Calculated properties

| Compound | Symmetry | Case | Theory | Result |
|---|---|---|---|---|
| MnCsTe2 | I-4m2 | - | r²SCAN | bulk modulus B_0 22 GPa |
| SrCdHf2O6 | Pmn21 | - | DD-r2SCANH with spin-orbit coupling | theoretical band-gap energy 5.57 eV |
| Ga3FeCu2O7 | R3m | - | r2SCAN+U+rVV10 | rigidity modulus 56 GPa; modulus of elasticity 153 GPa |
| MgScSbO5 | C2/c | - | r2SCAN+rVV10 | formation enthalpy -2.70 eV/atom |
| Mg8Bi2Te5 | C2 | light: 520, lifetime: 1, gap: G0W0, bands: semilocal | a photovoltaic cell's simulation (drift-diffusion, with G0W0's gap and AMSET on r2SCAN's bands) | power conversion efficiency under 520 nm laser illumination 0.00 % |
| SbSiTe4 | P-3 | - | r2SCAN+rVV10 | formation enthalpy -0.06 eV/atom |
| SiO2 | P6222 | - | r²SCAN | net spin moment 0.00 μB per atom |
| Ti5B6 | Cmmm | - | r2SCAN+DMFT at 600 K with a fixed double counting | spectral weight on magnetic ions normalised to the total at the poorer edge of the DMFT energy gap, assigned 0 if there is no gap or a broad band sets it 0.00 % |
| Mn2PbF6 | Pmn21 | (110) face | r2SCAN+U | surface formation energy 0.43 J m⁻² |
| RuNbS4 | C2/m | - | r²SCAN | crystal density 4.46 g cm⁻³; decomposition energy (negative if stable) 56 meV/atom; crystal binding energy relative to isolated atoms 4.99 eV/atom |
| Al3ScO6 | Pca21 | - | r²SCAN | theoretical lowest direct bandgap 4.99 eV |
| Ir2AlMgCa3NaO12 | I41/a | - | r²SCAN | net spin moment 0.00 μB per atom |
| Hf3SbAs2 | P63/mmc | (10-11) face | r²SCAN | surface formation energy 1.07 J m⁻² |
| Os4NiWSc2B2 | P4/mbm | - | r²SCAN | rigidity modulus 150 GPa; modulus of elasticity 380 GPa |
| PtPd2Fe | P4/mmm | - | r²SCAN | formation enthalpy -0.21 eV/atom |
| TcO3 | Pm-3m | - | HSE | formation enthalpy -1.18 eV/atom |